[RPBE//rev-vdW-DF2] formation of 2 CCC* from open-chain C6* on the Ir(211) slab, chain-C6: a chain of bare carbon atoms (remark: a much lower path may exist): reaction barrier measured from the adsorbed reactant = 1.69 eV
[RPBE//rev-vdW-DF2] SiBr2I* decomposition to SiBrI* + Br* on the Si termination of C49-TiSi2(021) in the a < c < b cell setting (remark: the surface itself rearranges; a bond is so stretched that an adsorbate may be little more than its pieces; the barrier may be far too high, as the path may not begin at the reactant's lowest pose): reaction barrier measured from the adsorbed reactant = 0.42 eV
[optB88-vdW//rev-vdW-DF2] splitting of chemisorbed CH2NH into adsorbed CHNH and a hydrogen adatom on Al-terminated θ-CuAl2(001) (remark: the same calculation in rev-vdW-DF2 missed its lab check): reaction barrier measured from the adsorbed reactant = 1.40 eV, transition-state energy relative to the gas-phase reactant = -1.19 eV
[optB88-vdW//rev-vdW-DF2] ring opening of adsorbed cyclo[C(CHC)CHCHCHCH] to CHCHCHCHCCHC* on Ru(10-11) (remark: the same calculation in rev-vdW-DF2 missed its lab check): reaction barrier measured from the adsorbed reactant = 0.90 eV
[RPBE//rev-vdW-DF2] *CH2 → *CH + *H on Al3Ta(110) (Al-terminated): reaction barrier measured from the adsorbed reactant = 1.09 eV
[RPBE//rev-vdW-DF2] SiF3I(ads) → SiF3(ads) + I(ads) on Si-terminated IrSi(011) (axes b < a < c) (remark: the reactant is unbound in this method, so this means little): reaction barrier measured from the adsorbed reactant = 0.76 eV
[rev-vdW-DF2] fragmentation of adsorbed CHCHC into CHC and CH adspecies on Al-terminated RuAl(100) (remark: this method missed its lab check): reaction barrier measured from the adsorbed reactant = 1.71 eV
[rev-vdW-DF2] CHNH dissociation into CH and NH on the Ni-terminated (100) surface of δ-Ni2Si (lattice axes b < a < c) (remark: this method missed its lab check): reaction barrier measured from the adsorbed reactant = 1.45 eV
[rev-vdW-DF2] loss of the CH3NC(CH3)NCH2 ligand from Co(CH3NC(CH3)NCH2)* to the Co(0001) surface, leaving Co* (remark: this method missed its lab check): reaction barrier measured from the adsorbed reactant = 0.54 eV
[r2SCAN+rVV10//rev-vdW-DF2] cyclo[C(CH3)CH2CH2CH2CH]* → cyclo[C(CH3)CH2CH2CHCH]* + H* on the Sc/Si-terminated ScSi(010) surface (axes c < a < b) (remark: the same calculation in rev-vdW-DF2 missed its lab check; the program warned about an electronic state): reaction barrier measured from the adsorbed reactant = 0.72 eV, transition-state energy relative to the gas-phase reactant = -0.20 eV
[rev-vdW-DF2] the reaction SiH3OC(CH3)(CHC(CH3)(O))* → acac* + SiH3* on Si-terminated NiSi2(111), acac: acetylacetonate (remark: this method missed its lab check; a lower, chelated state may have been missed): reaction barrier measured from the adsorbed reactant = 0.90 eV
[rev-vdW-DF2] reaction Co(tmeda)* → Co(CH3N(CH2)CH2CH2N(CH3)CH3)* + H* on Co/Si-terminated CoSi(100), tmeda: tetramethylethylenediamine (remark: this method missed its lab check): reaction barrier measured from the adsorbed reactant = 0.52 eV
[r2SCAN+rVV10//rev-vdW-DF2] reaction cyclo[CH(SiCl)CHCHCHCH]* → cyclo[CH(Si)CHCHCHCH]* + Cl* on Si-terminated TiSi(210) (axes b < c < a) (remark: the same calculation in rev-vdW-DF2 missed its lab check): reaction barrier measured from the adsorbed reactant = 0.31 eV
[optB88-vdW//rev-vdW-DF2] *CH3O → *HCHO + *H on Al3Ti(110) (Al-terminated) (remark: the same calculation in rev-vdW-DF2 missed its lab check): reaction barrier measured from the adsorbed reactant = 1.50 eV
[optB88-vdW//rev-vdW-DF2] *CH3CHOH → *CH2CHOH + *H over W(110) (remark: the same calculation in rev-vdW-DF2 missed its lab check): reaction barrier measured from the adsorbed reactant = 0.47 eV
[r2SCAN+rVV10//rev-vdW-DF2] Co(CH2CHCH)* → Co* + CH2CHCH* on the Si-terminated (111) surface of CoSi2 (remark: the same calculation in rev-vdW-DF2 missed its lab check; the barrier may be too low, as DFT didn't follow the whole path): reaction barrier measured from the adsorbed reactant = 0.56 eV
[r2SCAN+rVV10//rev-vdW-DF2] Pt(CH2CHCH2)2* → Pt(CH2CHCH2)* + CH2CHCH2* over the Si-terminated (011) facet of PtSi (b < a < c) (remark: the same calculation in rev-vdW-DF2 missed its lab check): reaction barrier measured from the adsorbed reactant = 0.57 eV, transition-state energy relative to the gas-phase reactant = -3.88 eV
[rev-vdW-DF2] surface dissociation step CH3CCHCCH2* + * → CH3CCHCCH* + H* on Ni/Si-terminated NiSi(111) (remark: this method missed its lab check): reaction barrier measured from the adsorbed reactant = 1.01 eV
[r2SCAN+rVV10//rev-vdW-DF2] reaction AlH2(N(CH3)2)* → AlH2* + N(CH3)2* on Al-terminated γ-TiAl(110) (remark: the same calculation in rev-vdW-DF2 missed its lab check; the slab's lower magnetic state isn't used): reaction barrier measured from the adsorbed reactant = 0.94 eV, transition-state energy relative to the gas-phase reactant = -1.61 eV
[RPBE//rev-vdW-DF2] *CHCHCHO → *CHCHCO + *H over Cu(111): reaction barrier measured from the adsorbed reactant = 0.96 eV
[r2SCAN+rVV10//rev-vdW-DF2] CNH2(a) → NH2(a) + C(a) on the molybdenum (110) surface (remark: the same calculation in rev-vdW-DF2 missed its lab check): reaction barrier measured from the adsorbed reactant = 1.10 eV
[optB88-vdW//rev-vdW-DF2] surface dissociation step AlH(CH3)F* + * → AlH(CH3)* + F* on Al/Ir-terminated IrAl(110) (remark: the same calculation in rev-vdW-DF2 missed its lab check; a bond is so stretched that an adsorbate may be little more than its pieces; the saddle has no imaginary mode on a rigid slab): reaction barrier measured from the adsorbed reactant = 1.12 eV
[optB88-vdW//rev-vdW-DF2] *SiBr4 → *SiBr3 + *Br on TaSi2(10-12) (Si-terminated) (remark: the same calculation in rev-vdW-DF2 missed its lab check): reaction barrier measured from the adsorbed reactant = 0.37 eV, transition-state energy relative to the gas-phase reactant = -0.27 eV
[optB88-vdW//rev-vdW-DF2] bond cleavage in P2* to give 2 P* at the tetragonal MoSi2(112) surface terminated by Si atoms (remark: the same calculation in rev-vdW-DF2 missed its lab check; the surface itself rearranges): reaction barrier measured from the adsorbed reactant = 0.39 eV
[RPBE//rev-vdW-DF2] reaction B2* → 2 B* on Ru/Si-terminated CsCl-type RuSi(110): reaction barrier measured from the adsorbed reactant = 0.73 eV
[optB88-vdW//rev-vdW-DF2] CoH(PF2)(PF3)2* fragmentation step giving CoH(PF3)2* + PF2* on a CoAl(110) slab with an Al/Co mixed termination (remark: the same calculation in rev-vdW-DF2 missed its lab check; the program warned about an electronic state): reaction barrier measured from the adsorbed reactant = 0.68 eV
[RPBE//rev-vdW-DF2] CF3CO* → CF3* + CO* on Rh(111) precovered with 6.0 O atoms/nm², 1.01 nm² cell (remark: the layer rearranges into a higher form than its reference, and a lower one may exist): reaction barrier measured from the adsorbed reactant = 1.43 eV, reverse Ea relative to isolated adsorbed products = 2.40 eV, coverage-induced shift of the transition-state energy from its clean-surface value, both relative to the gas phase = 0.50 eV
[rev-vdW-DF2] reaction W((CH3)3CN)2(N(CH3)2)2* → W((CH3)3CN)2(N(CH3)2)* + N(CH3)2* on Si-terminated tetragonal WSi2(112) (remark: this method missed its lab check): reaction barrier measured from the adsorbed reactant = 0.62 eV, transition-state energy relative to the gas-phase reactant = -2.17 eV
[r2SCAN+rVV10//rev-vdW-DF2] reaction SiOC(CH3)(CHC(CH3)(O))* → acac* + Si* on Si-terminated MnP-type RhSi(011) (axes b < a < c), acac: acetylacetonate (remark: the same calculation in rev-vdW-DF2 missed its lab check): reaction barrier measured from the adsorbed reactant = 1.09 eV
[RPBE//rev-vdW-DF2] *HCN → *CN + *H on NbSi2(10-12) (Si-terminated) (remark: the surface itself rearranges; the barrier may be far too high, as the path may not begin at the reactant's lowest pose): reaction barrier measured from the adsorbed reactant = 1.19 eV, transition-state energy relative to the gas-phase reactant = -0.17 eV
[r2SCAN+rVV10//rev-vdW-DF2] TiNI3* → TiI3* + N* on TiN(100) (N/Ti-terminated) (remark: the same calculation in rev-vdW-DF2 missed its lab check): reaction barrier measured from the adsorbed reactant = 3.24 eV
[optB88-vdW//rev-vdW-DF2] *C2H4 → *CH2CH + *H on Mo3Si(110) (Si-terminated) (remark: the same calculation in rev-vdW-DF2 missed its lab check): reaction barrier measured from the adsorbed reactant = 0.73 eV, transition-state energy relative to the gas-phase reactant = -0.03 eV